Calculated properties

## substitutional Cl at the O site in a-InGaZnO with In:Ga:Zn = 1:3:2, at an O site originally bonded to Ga at 1.82 Å, Zn at 1.99 Å, Zn at 2.00 Å, Zn at 2.02 Å
HISS results
remark: a learned potential made the glass; not checked against measurements; one site in one model; one of its charges may have a lower form; includes a lasting rearrangement of the glass
(−1/+1) level's depth below the conduction band minimum: 0.01 eV

## interfacial N in the Rh(111)/SiO2(0001) coincidence interface (crystalline SiO2, α-quartz structure, O-terminated), one solute atom per 0.81 nm², matched at 13:4 surface cells, rotated by 13.9°, SiO2 strained by -1.5% and -1.5%
DFT (PBEsol) results
remark: the same calculation in r2SCAN missed its lab check; an idealized interface, with no sites tried inside the SiO2; the fracture surfaces are metastable; the bare oxygen-rich face may have a lower form
Rice-Wang change in work of separation per solute atom, solute on the Rh fracture surface (negative if embrittling): -1.39 eV

## clean Al(111), Cl atom (in Cl2HSi; bonded to Si) of reacted SiHCl3 (split into Cl2HSi (on Al) and Cl (on Al)), coverage 0.91 per nm²
r²SCAN on r²SCAN+rVV10 geometries results
remark: other products may be lower
Bader charge on Cl in the ground state: -0.76 e
Q_Bader of Cl (final state, incl. core-hole charge): -0.07 e
number of electrons gained by the adsorbate on core-hole formation from Bader analysis, which overestimates the charge transfer: 0.49

## reaction Ni(iPr-dad)2* → Ni(iPr-dad)* + iPr-dad* on Ni/Si-terminated NiSi(111) precovered with 2.6 H per nm², 1.54 nm² cell, iPr-dad: 1,4-diisopropyl-1,4-diazabutadiene
optB88-vdW//rev-vdW-DF2 results
remark: the same calculation in rev-vdW-DF2 missed its lab check on clean surfaces' barriers; the layer rearranges into a higher form than its reference, and a lower one may exist; DFT didn't follow the whole path; the saddle is mainly another motion than the bond's breaking
forward barrier Ea,fwd, referenced to the adsorbed reactant: 1.01 eV

## α-cristobalite SiO2(101) with a single-silanol density of 4.9 nm⁻², band of the bend of OH bonded to Si (mixed with the motion of the slab's own bonds; the 3rd highest in wavenumber of 3 such; one mode per cell) at the reacting site after the step Ge-O-H* + HfCl4 → Ge-O-HfCl3* + HCl (earlier: GeCl4 binds at O-H and loses Cl as HCl, then H2O replaces the grafted group's Cl with OH, releasing HCl (three times)), 1.6 nm² cell
r²SCAN+rVV10 results
remark: the product may have lower forms; less sure, as it couples to atoms that were held
share of the assigned vibration in the band: 72 %

## an SnS-type monolayer of SnSiTe2 (Si and Te above, Sn and Te below), in a form with the polar displacement turned along the zigzag axis, on the polar form's lattice
r²SCAN+rVV10 results
remark: not checked against measurements
ΔE vs. the polar structure: 183.92 meV per 4-atom cell

## interstitial O near the interface of SiO2 on the polar faces of 4H-SiC, 0.7 Å into the amorphous SiO2 from interface 1, the Si face, (0001), of 4H-SiC against SiO2, bonded to 1 C + 1 Si at charge +2, bonded to 1 Si at charge -2
HSE06 hybrid DFT results
remark: one site in one model; this method missed its lab check; includes rebonding
mass-weighted displacement ΔQ between charge states +2 and 0: 5.8 amu^½ Å

## zirconium nitride (Fm-3m, no. 225), S_{i} migration, at rest S takes a site of N and pushes that atom out
r²SCAN+rVV10 on rescaled r²SCAN geometries results
remark: not checked against measurements; the lowest interstitial has a host atom off its site, which may take a high barrier to reach; in the undisturbed crystal it would dissolve less, bind to vacancies much more strongly and perhaps move faster; the small cell strains the interstitial, raising its energy; the small cell strains the saddle, raising its energy; a lower path may have been missed
classical energy barrier to three-dimensional migration (no ZPE): 3.46 eV
migration energy Em for three-dimensional diffusion including r2SCAN ZPE: 3.45 eV

## amorphous indium gallium oxide with an atomic In:Ga ratio of 2:1, O atom (bonded to 3 In; 2.79 Å from the defect) at interstitial H (charge +1; as a hydroxyl; nearest metals In at 2.6 Å, In at 2.8 Å, In at 2.8 Å, Ga at 3.3 Å and In at 3.6 Å)
LAK on r²SCAN geometries results
remark: such values missed their lab check; a learned potential made the glass
¹⁷O quadrupole coupling C_Q (eQV_zz/h): 4.24 MHz

## the gas-phase ligand exchange Cu(iPr-amd) + TiCl4 → CuCl + Ti(iPr-amd)Cl3, iPr-amd: N,N'-diisopropylacetamidinate
ωB97X-D3(BJ) results
r(Cu–N) of the reacting bond in the first reactant: 2.02 angstrom
Mayer bond order in reactant 1 of the Cu–N bond involved in the reaction: 0.97
Hirshfeld charge of Cu in the first reactant: 0.36 e
separation between the Ti and Cl atoms of the second reactant's reacting bond: 2.16 angstrom
BO_Mayer(Ti–Cl) of the reacting bond in reactant 2: 1.20
Hirshfeld atomic charge q(Ti) in the second reactant: 0.42 e

## amorphous In-Ga-Zn oxide (In:Ga:Zn = 10:1:1), Zn atom (bonded to 4 O; 3.67 Å from the defect) at an O vacancy holding one H (charge +1; as H on metal; the missing O was bonded to 2 In and 1 Ga; nearest metals Ga at 2.0 Å, In at 2.3 Å, In at 2.7 Å, Zn at 3.7 Å and Ga at 3.8 Å)
r2SCAN meta-GGA results
remark: such values missed their lab check; a learned potential made the glass
⁶⁷Zn NQCC (C_Q): -25.4 MHz
electric field gradient asymmetry parameter: 0.55

## reaction RhO(Cp)* → Rh(Cp)* + O* on Rh(100)
harmonic transition-state theory on optB88-vdW//rev-vdW-DF2 results
remark: the same calculation in rev-vdW-DF2 missed its lab check on barriers; the barrier may be far too high, as the path may not begin at the reactant's lowest pose
log10 kb (s⁻¹ per site, unit coverages) at 300 °C: 6.0

## homogeneous gas reaction Zn(C2H5)2 + O → Zn(C2H4)(C2H5) + OH (abstraction by O)
PBE0-D3(BJ)//ωB97X-D3(BJ) results
remark: the same calculation in ωB97M-V missed its lab check on activation energies; the saddle lies below the separated products
Δ‡H at 298 K (triplet PES, referenced to separated reactants): -113.7 kJ mol⁻¹

## Si(100)(2×1) with two H atoms per dimer (one on each Si), etch step (*Si)2(*SiH)Si• + CHF3(g) → (*Si)2(*SiH)SiF + CHF2(g) (the dangling bond taking F from CHF3), 1.18 nm² cell
RPBE//r²SCAN+rVV10 results
remark: not checked against measurements
adsorption energy of the pre-reaction complex (negative if exothermic): 0.16 eV
E_rxn (non-interacting products minus non-interacting reactants): -0.32 eV
E(adsorbed products) − E(separated reactants): -0.14 eV
desorption energy E_des of the volatile product: -0.17 eV

## C-type yttria, complex formed by F at the O position and Ca at the Y position, charge -1, spin 1/2, on the Y site with 6 O at a mean 2.28 Å, about C1 symmetry, nucleus: Ca with 5 O at 2.27 to 2.38 Å and 1 F at 2.30 Å, part of the defect, 4.24 Å from the atom with the most spin
HSE06 hybrid DFT results
remark: the isotropic part lacks core polarization
isotropic hyperfine coupling constant a_iso of ⁴³Ca: -1.88 MHz
anisotropic ⁴³Ca hyperfine constant b (A∥ = a + 2b): -0.09 MHz

## Al(N(CH3)2)F2 on the Al/Ru-terminated RuAl(110) surface
detailed balance with unit sticking on rev-vdW-DF2 results
remark: this method missed its lab check on binding energies
base-10 logarithm of the desorption rate constant in s⁻¹ at 200 °C: -5.9
base-10 logarithm of the desorption rate constant in s⁻¹ at 300 °C: -1.7
base-10 logarithm of the desorption rate constant in s⁻¹ at 400 °C: 1.2

## Ta(cyclo[CCHCHCHCH]) adsorbed on Si-terminated TaSi2(10-12) precovered with 11.8 Si per nm², 1.53 nm² cell
RPBE//rev-vdW-DF2 results
remark: the same calculation in rev-vdW-DF2 missed its lab check on clean surfaces
formation energy relative to Ta(s), CH4(g) and H2(g): 5.43 eV
change in adsorption energy relative to the clean surface (positive = weaker binding): 0.09 eV

## wurtzite gallium nitride, complex formed by Mn at the Ga position and Ca at the Ga position, charge 0, spin 3/2, about Cs symmetry, nucleus: Ca with 4 N at 2.21 to 2.29 Å, part of the defect, 3.17 Å from the atom with the most spin
HSE06 hybrid DFT results
remark: the isotropic part lacks core polarization
⁴³Ca hyperfine tensor eigenvalue of smallest absolute value: -0.52 MHz
⁴³Ca hyperfine tensor eigenvalue of intermediate absolute value: -0.73 MHz
⁴³Ca principal hyperfine constant A3 (largest in magnitude): -0.91 MHz

## beryllium and tin co-doped AlN, hexagonal BN-like polymorph with planarity enforced, 4.17% and 4.17% of cation sites respectively, stress-free, one quasi-random Al44Be2Sn2N48 cell
r²SCAN+rVV10 results
average Bader charge of Al: 2.53 e
average Bader charge of Be: 1.75 e
average Bader charge of Sn: 2.21 e
average Bader charge of N: -2.48 e

## wurtzite BeO with 25% Mg on the cation sublattice, stress-free, one quasi-random Be36Mg12O48 cell, uniform polarization reversal through the layered hexagonal structure
DFT-LDA results
remark: the same calculation in r2SCAN+rVV10 missed its lab check; real films switch at far lower fields
intrinsic coercive field for forward switching, from the steepest slope of the energy path: 40.4 MV/cm
ideal coercive field from the steepest point of the switching energy profile, backward: 38.3 MV/cm

## single-layer MoS2 loaded with 5.7 nm⁻² of added O, recoil ejection of S from the surface, kick along the outward normal to the S atom, which has 2 S-Mo and 1 S-S bonds to the surface and lies 4.55 Å below the highest atom, 1.40 nm² cell at 0 K
r²SCAN molecular dynamics results
remark: not checked against measurements; it passes close to another atom
threshold energy for recoil ejection: 6.62 eV
threshold recoil energy as a multiple of the removal energy without relaxation: 1.35

## cubic zinc-blende ZnS with 8.33% of the cations substituted by Cd, stress-free, one quasi-random Zn44Cd4S48 cell
DFT-LDA results
remark: not checked against measurements
ΔE relative to wurtzite: -6.6 meV per formula unit

## amorphous indium zinc oxide with an atomic In:Zn ratio of 1:5, Zn atom (bonded to 4 O; 2.37 Å from the defect) at interstitial H (charge -1; as a hydroxyl; nearest metals Zn at 2.4 Å, Zn at 2.4 Å, Zn at 2.7 Å, Zn at 2.7 Å and Zn at 3.0 Å)
LAK on r²SCAN geometries results
remark: such values missed their lab check; a learned potential made the glass; it may ionize in a larger cell; metals trap two of the electrons, and in HSE06 such forms are almost never as stable as charge +1; includes a lasting rearrangement of the glass
⁶⁷Zn NQCC (C_Q): -12.2 MHz

## GaAl7N8 (Cm), Ce on Al's site, an ordered alloy, on the 4b site with 4 N neighbours at a mean 1.89 Å
r²SCAN with HSE06 band edges results
remark: less sure for a partly filled d or f shell; the host's gap may be too narrow; not checked against measurements
(0/+1) level relative to the valence band maximum: 2.96 eV
(0/+1) level's depth below the conduction band minimum: 2.27 eV